Calculated properties

1. HZO (HfZrO₄) in #7, Fe replacing Hf (Fe_Hf), polar orthorhombic phase, Hf and Zr in alternate (001) planes, charge +1, spin 5/2, about C1 symmetry, nucleus: O with 2 Hf at 2.02 to 2.21 Å and 1 Zr at 2.16 Å, 4.0 Å from the atom with the most spin: r2SCAN on HSE06 geometries (remark: a lower, rearranged state exists) quadrupole coupling eQVzz/h of ¹⁷O 1.81 MHz, net spin on the atom (in its Voronoi cell) 0.095 electrons
2. tellurobismuthite (bismuth(III) telluride), Cd replacing Bi (Cd_Bi): HSE06 + a hydrogenic model with r2SCAN's band mass (remark: spin-orbit coupling matters here, and is left out; this method missed its lab check) transition level above valence band (0/-1) 0.00 eV, transition level below conduction band (0/-1) 0.86 eV